r²SCAN+rVV10 on r²SCAN geometries predicts that the recoil ejection of Cl from the surface of initially bare Al(111), then modified (added Cl: 3.6 per nm²) (kick along the outward normal to the Cl atom, which has 1 Cl-Al bond to the surface and is outermost, 0.83 nm² cell at 0 K) (remark: the same calculation in r2SCAN missed its lab check on differences between elements' cohesive energies) has a frozen-atom removal energy (to take neutral Cl far away with every atom frozen) of 4.65 eV.
r²SCAN with semicore states predicts that a Zn atom (bonded to 4 O at 1.91 to 2.00 Å) in amorphous indium zinc oxide with an atomic In:Zn ratio of 1:3 (defect-free, quenched sample 7) (remark: such values missed their lab check; a learned potential made the glass) has a quadrupole coupling C_Q of ⁶⁷Zn of -16.2 MHz.
DD-r²SCAN gives a complex of hafnium on the aluminum site and interstitial hydrogen (Hf(Al)–H(i)) in sapphire (Al2O3) (in its lowest form at each charge) (remark: not checked against measurements) a relaxation volume (charge -1, Fermi level at the valence band top) of 15.1 Å³ and a relaxation volume (charge -1, Fermi level at the conduction band bottom) of 7.0 Å³.
r²SCAN+rVV10//rev-vdW-DF2 gives CH3OH(a) → CH2OH(a) + H(a) on the Mo(110) surface with a preadsorbed oxygen density of 10.7 atoms/nm² (1.12 nm² cell) (remark: the same calculation in rev-vdW-DF2 missed its lab check on clean surfaces' barriers; the layer has a lower arrangement that the search missed) an activation barrier from the adsorbed reactant of 1.21 eV and an energy of the transition state less that on the clean surface, both relative to the gas of 0.26 eV.
HSE06 ΔSCF on r²SCAN+rVV10 geometries gives a Cl atom (bonded to Ta; Cl-Ta 2.26 Å; one of 2 alike) of intact adsorbed TaCl5 on fluorinated (-111) surface of monoclinic HfO2 with 18.3 F atoms per nm² (coverage 0.76 per nm²) (remark: not checked against measurements; the surface is metastable, as it has a lower form; partly dissociated, with a bond stretched by over 18%; a bond of the surface opens) a core-level Cl 2p3/2 binding-energy shift (relative to Cl bonded to Ta in gaseous TaCl5, a mean over 5 such atoms) of 0.57 eV.
DFT (LDA) gives magnesium and germanium co-doped zinc blende AlN, 16.7 at.% Mg and 16.7 at.% Ge on the cation sublattice (stress-free, one quasi-random Al32Mg8Ge8N48 cell) (remark: not checked against measurements) a lattice constant a of 4.400 Å.
DFT-HSE06 predicts that N on O's site with added F near the interface of amorphous HfO2 on amorphous In2O3 (0.6 Å into the amorphous In2O3 from interface 1) (remark: one site in one model; its depth differs with its charge) has a net spin moment (charge state -1) of 1 μB and a largest Hirshfeld spin of one atom, on N (charge state -1) of 0.82 μB.
DFT-HSE06 gives technetium on the germanium site (Tc(Ge)) in rutile GeO2 (P4_2/mnm, No. 136) (charge 0, spin 3/2, about D2h symmetry, nucleus: Tc with 6 O at 1.97 to 1.98 Å, part of the defect and with the most spin) (remark: not checked against measurements) a quadrupole coupling eQVzz/h of ⁹⁹Tc of -16.1 MHz and a field-gradient asymmetry η of 0.61.
DFT-PBEsol predicts that the band of the Hf-O stretch of OH bonded to Hf (mixed with the motion of the slab's own bonds; the higher in wavenumber of 2 such; one mode per cell) at the reacting site after the step Hf-O-H* + SiH(NMe2)3 → Hf-O-SiH(NMe2)2* + HNMe2 (earlier: HfCl4 binds at O-H and loses Cl as HCl, then H2O replaces the grafted group's Cl with OH, releasing HCl (three times)) on hydroxylated (101) face of α-cristobalite SiO2 with 4.9 OH nm⁻² present as single silanols (1.6 nm² cell) (remark: the product may have lower forms) has a mean length of the stretching bonds of 1.935 Å.
DFT-r2SCAN gives the 11 O atoms (those within 4 Å of the defect) at an O vacancy (charge +2; the missing O was bonded to 2 In and 2 Zn; nearest metals In at 2.1 Å, Zn at 2.4 Å, In at 2.5 Å, Zn at 2.7 Å and Zn at 2.9 Å) in amorphous In-Ga-Zn oxide (In:Ga:Zn = 5:1:3) (remark: not checked against measurements; a learned potential made the glass; includes a lasting rearrangement of the glass; without the cell's charged background, about 0.2 eV higher per unit of positive charge) a mean initial-state O 1s binding-energy shift (relative to the same atoms without the defect) of 0.13 eV.
LAK on r²SCAN geometries gives a Zn atom (bonded to 4 O; 3.72 Å from the defect) at interstitial H (charge -1; as a hydroxyl; nearest metals Ga at 2.4 Å, Ga at 2.4 Å, Ga at 2.6 Å, Ga at 2.9 Å and Ga at 3.0 Å) in amorphous gallium zinc oxide with an atomic Ga:Zn ratio of 2:1 (remark: such values missed their lab check; a learned potential made the glass; metals trap two of the electrons; includes a lasting rearrangement of the glass) a quadrupole coupling C_Q of ⁶⁷Zn of 34.3 MHz.
r²SCAN ΔSCF on r²SCAN+rVV10 geometries gives a surface As atom (bonded to H and 3 In; 0.4 Å below the adsorbate-free surface's top heavy atom) beside the adsorbed product of the step H2S → SH* + H* (H2S dissociates at a bond to H) on pristine InAs(110) (coverage 0.64 per nm²) (remark: its lab check passed, but had no case like this; the product may have lower forms) a core-level As 3d5/2 binding-energy shift (relative to the substrate's own line) of 0.62 eV, an initial-state part of the As 3d5/2 shift (relative to the substrate's own line) of 0.20 eV and a final-state (screening) part of the As 3d5/2 shift (relative to the substrate's own line) of 0.42 eV.
r²SCAN+rVV10//rev-vdW-DF2 gives the surface dissociation step O2(ad) → 2 O(ad) on rhodium(111) with a pre-existing oxygen coverage of 9.9 atoms per nm² (1.01 nm² cell) (remark: the same calculation in rev-vdW-DF2 missed its lab check on clean surfaces' barriers; the layer rearranges into a higher form than its reference, and a lower one may exist; the search may have missed a lower arrangement of the layer; the slab's lower magnetic state isn't used) a reverse activation barrier from the separately adsorbed products of 2.76 eV.
PW6B95-D3(BJ)//ωB97X-D3(BJ) predicts that the gas-phase oxidative addition Ru(CH3)Cp(CO) + HBr → RuH(CH3)CpBr(CO) (remark: the same calculation in ωB97M-V missed its lab check on transition metals' reaction enthalpies; a species has a lower, rearranged form) has a reaction enthalpy at 298 K of -114.7 kJ/mol.
DFT-PBEsol predicts that a single Mn adatom at an A step (with a square microfacet) of Zn(0001) (remark: the same calculation in r2SCAN+rVV10 missed its lab check on barriers; the adatom is metastable, as it's lower once it enters or rearranges the surface) has a hopping barrier on the upper terrace of 0.164 eV, a hopping barrier along the step's foot of 0.103 eV, a barrier for descending the step by a hop, from its upper edge of 0.338 eV, a Ehrlich-Schwoebel barrier by a hop (descent saddle less terrace saddle) of 0.174 eV, a barrier for descending the step by exchange, from its upper edge of 0.164 eV and a Ehrlich-Schwoebel barrier by exchange (descent saddle less terrace saddle) of 0.000 eV.
r²SCAN+rVV10 on r²SCAN geometries predicts that cobalt interstitial in amorphous In2O3 (charge -1, Fermi level at mid-gap, mean over cells' lowest sites) (remark: not checked against measurements; a learned potential made the glass; charge or spin leaves the guest in some cells) has a solution energy (against bulk Co) of 0.55 eV and a solution energy (against a free Co atom) of -4.34 eV.